At the r²SCAN level, CuAuSb4 in #14 shows an abs. cross section per particle volume (small sphere in water, 400–700 nm) of 9.6 μm²/μm³ and an abs. cross section per particle volume (small sphere in water, 700–1350 nm) of 3.1 μm²/μm³. According to r²SCAN, LuAgOTe in #129 has an oxygen electric field gradient (Vzz) of -0.24 ×10²¹ V/m², an asymmetry parameter η of the O EFG tensor of 0.00, an absolute value of the nuclear quadrupole coupling constant of oxygen of 0.150 MHz, a highest nuclear quadrupole resonance frequency of oxygen of 0.045 MHz, a tellurium electric field gradient (Vzz) of 28.8 ×10²¹ V/m² and an asymmetry parameter η of the Te EFG tensor of 0.00.